Calculated properties

Na2PdH6 (space group P-3m1) | r2SCAN | density 2.51 g/cm³ | energy above competing phases 56 meV/atom | cohesive energy 2.44 eV/atom
Sr3Fe3O8 (space group Cmmm) | r2SCAN | density 5.45 g/cm³ | energy above competing phases 24 meV/atom | cohesive energy 5.34 eV/atom | states at Fermi level 0.11 per eV per atom
K2PdP2 (space group Cmcm) | r²SCAN+rVV10 | density 3.18 g/cm³ | cohesive energy 3.30 eV/atom [observed: density 3.142 g/cm³ (K2PdAs2 type, X-ray)]
LiAl2B2 (space group R-3m) | r2SCAN | density 2.29 g/cm³ | cohesive energy 4.32 eV/atom | states at Fermi level 0.232 per eV per atom
perovskite RbVF3 | r2SCAN | density 4.40 g/cm³ | energy above competing phases -23 meV/atom | cohesive energy 4.71 eV/atom
Cr2Fe3NiPt2 (space group Fmmm) | r2SCAN | density 11.48 g/cm³ | energy above competing phases 77 meV/atom | cohesive energy 4.82 eV/atom | states at Fermi level 0.64 per eV per atom
HgCl (space group Cmcm) | r²SCAN+rVV10 | density 7.43 g/cm³ | energy above competing phases -88 meV/atom | cohesive energy 1.77 eV/atom [observed: Hg2Cl2 (I4/mmm): cohesive energy 631.21 kJ/mol (298 K); Hg2Cl2 (calomel, tetragonal, I4/mmm): density 7.15 g/cm³]
Co2NiPt (space group Imma) | r2SCAN | density 12.76 g/cm³ | energy above competing phases 77 meV/atom | cohesive energy 4.98 eV/atom | states at Fermi level 0.72 per eV per atom
CoMnFeTaO6 (space group R3) | r2SCAN | density 6.86 g/cm³ | cohesive energy 5.87 eV/atom
Ta4NiSi (space group P4/mcc) | r²SCAN+rVV10 | density 14.34 g/cm³ | cohesive energy 7.63 eV/atom | states at Fermi level 0.69 per eV per atom
KC2N3 (space group Cm) | r2SCAN | density 2.17 g/cm³ | cohesive energy 5.32 eV/atom
SbI (space group C2/m) | optB86b-vdW | density 5.44 g/cm³ | energy above competing phases 32 meV/atom
β2-Na2ThF6 | r2SCAN | density 5.54 g/cm³ | energy above competing phases -34 meV/atom | cohesive energy 5.32 eV/atom
SrSO4 (space group Cmcm) | PBE | density 3.36 g/cm³ | energy above competing phases -274 meV/atom | cohesive energy 5.08 eV/atom [observed: SrSO4 (celestite, Pnma): density 3.971 g/cm³ (calculated from X-ray cell)]
TiV2Mn2 (space group P4/nmm) | r2SCAN | density 6.24 g/cm³ | energy above competing phases 44 meV/atom | cohesive energy 4.23 eV/atom | states at Fermi level 0.85 per eV per atom
CaRu2Os2B4 (space group P-4) | PBE | density 9.73 g/cm³ | energy above competing phases 2 meV/atom | cohesive energy 6.68 eV/atom | states at Fermi level 0.92 per eV per atom